Ca<sub>2</sub>IrCuN<sub>2</sub> (Pmmm) by DFT-LDA => density of electronic states g(E) within roughly 0.2 eV on either side of the Fermi level 0.325 states/eV per atom
AgCuIn (I4mm), (100) in-plane biaxial strain of -3% by r2SCAN+SOC => density of electronic states g(E) within roughly 0.2 eV on either side of the Fermi level 0.236 states/eV per atom, mean Fermi velocity ⟨v<sub>F</sub>⟩ 12.12 10⁵ m/s, strain energy per atom 0.973 meV atom⁻¹, avg. in-plane stress (+ = tension) -0.552 GPa
1T-titanium disulfide, [11-20]–[1-100] shear strain: +1.12% by DFT-LDA => density of electronic states g(E) within roughly 0.2 eV on either side of the Fermi level 0.184 states/eV per atom, mean Fermi velocity ⟨v<sub>F</sub>⟩ 2.854 10⁵ m/s
Mg<sub>5</sub>PdIn (P4/mmm) by HSE06 hybrid DFT => density of electronic states g(E) within roughly 0.2 eV on either side of the Fermi level 0.293 states/eV per atom
WV<sub>2</sub> (Fd-3m) by r2SCAN meta-GGA => density of electronic states g(E) within roughly 0.2 eV on either side of the Fermi level 0.496 states/eV per atom, Hill shear modulus 100.4 GPa, Young's modulus (Voigt–Reuss–Hill average) 265.6 GPa, c<sub>11</sub> 392.0 GPa, c<sub>12</sub> 178.8 GPa, c<sub>44</sub> 96.45 GPa
NiAl4 (R-3m) by r2SCAN meta-GGA => density of electronic states g(E) within roughly 0.2 eV on either side of the Fermi level 0.389 states/eV per atom, free-carrier plasma energy averaged over all directions 7.906 eV, basal-plane Drude plasma energy ħω_p 7.568 eV, ω<sub>p</sub> ∥ c 8.542 eV, ⟨ρλ⟩ (orientational average) 8.292 10⁻¹⁶ Ω m², ρλ figure of merit for basal-plane transport 9.088 10⁻¹⁶ Ω m²
TiNbMoSi<sub>5</sub> (P4/mmm), lattice fixed to that of TiNbMoAl<sub>5</sub> by DFT (PBEsol) => density of electronic states g(E) within roughly 0.2 eV on either side of the Fermi level 0.996 states/eV per atom
Fe<sub>2</sub>Pt<sub>3</sub>Ni (C2/m) by WC => density of electronic states g(E) within roughly 0.2 eV on either side of the Fermi level 0.929 states/eV per atom, near-E<sub>F</sub> spin polarization -47.63 %, largest atomic spin magnetic moment 2.989 Bohr magnetons
Ta<sub>2</sub>Hf<sub>5</sub> (I4/mmm) by HISS => density of electronic states g(E) within roughly 0.2 eV on either side of the Fermi level 0.962 states/eV per atom
Pt<sub>2</sub>AuZn (Pmm2), lattice fixed to that of Pt<sub>2</sub>CuZn by rMS-RPBEl => density of electronic states g(E) within roughly 0.2 eV on either side of the Fermi level 0.448 states/eV per atom, mean Fermi velocity ⟨v<sub>F</sub>⟩ 5.791 10⁵ m/s
C49 zirconium disilicide by LDA (VWN) => density of electronic states g(E) within roughly 0.2 eV on either side of the Fermi level 0.249 states/eV per atom
BaZnGeSi<sub>2</sub> (I-4m2) by r2SCAN+SOC => density of electronic states g(E) within roughly 0.2 eV on either side of the Fermi level 0.327 states/eV per atom
cobalt distannide (Fm-3m), (001) in-plane biaxial strain of -1% by r2SCAN+rVV10+SOC => density of electronic states g(E) within roughly 0.2 eV on either side of the Fermi level 0.524 states/eV per atom, mean Fermi velocity ⟨v<sub>F</sub>⟩ 6.032 10⁵ m/s, strain energy per atom 2.497 meV atom⁻¹, avg. in-plane stress (+ = tension) -2.046 GPa
Ir<sub>4</sub>NiSi<sub>2</sub> (R-3m), (0001) in-plane biaxial strain of +1.5% by DFT (PBEsol) => density of electronic states g(E) within roughly 0.2 eV on either side of the Fermi level 0.608 states/eV per atom, strain energy per atom 9.342 meV atom⁻¹, avg. in-plane stress (+ = tension) 7.226 GPa
HfTaGe (Fmmm) by WC => density of electronic states g(E) within roughly 0.2 eV on either side of the Fermi level 0.536 states/eV per atom
TiNbSe4 (P-3m1) by optB86b-vdW => density of electronic states g(E) within roughly 0.2 eV on either side of the Fermi level 0.525 states/eV per atom
SnSe (P3m1), on the lattice of SnS by HSE06 hybrid DFT => density of electronic states g(E) within roughly 0.2 eV on either side of the Fermi level 0.072 states/eV per atom
Cu<sub>2</sub>In (Fd-3m) by MS-PBEl => density of electronic states g(E) within roughly 0.2 eV on either side of the Fermi level 0.229 states/eV per atom
Pt<sub>3</sub>Pd<sub>3</sub>GeSi<sub>2</sub> (P-62m) by TASK => density of electronic states g(E) within roughly 0.2 eV on either side of the Fermi level 0.169 states/eV per atom
Nb<sub>3</sub>Au<sub>2</sub> (I4/mmm), (001) in-plane biaxial strain of +2.4% by r2SCAN meta-GGA => density of electronic states g(E) within roughly 0.2 eV on either side of the Fermi level 0.632 states/eV per atom, strain energy per atom 17.53 meV atom⁻¹, avg. in-plane stress (+ = tension) 6.414 GPa
NbW<sub>4</sub>Mo (C2/m) by v2-sregTM => density of electronic states g(E) within roughly 0.2 eV on either side of the Fermi level 0.394 states/eV per atom
PtNO<sub>2</sub>F<sub>6</sub> (Cmmm), under 3 GPa pressure by rVV10 => density of electronic states g(E) within roughly 0.2 eV on either side of the Fermi level 0.635 states/eV per atom, near-E<sub>F</sub> spin polarization -73.17 %, largest atomic spin magnetic moment 0.397 Bohr magnetons
Hf2CuAs4 (P-4m2) by TASK => density of electronic states g(E) within roughly 0.2 eV on either side of the Fermi level 0.144 states/eV per atom
Hf<sub>2</sub>RhZn (Fm-3m) by r2SCAN meta-GGA => density of electronic states g(E) within roughly 0.2 eV on either side of the Fermi level 0.809 states/eV per atom, mean Fermi velocity ⟨v<sub>F</sub>⟩ 4.076 10⁵ m/s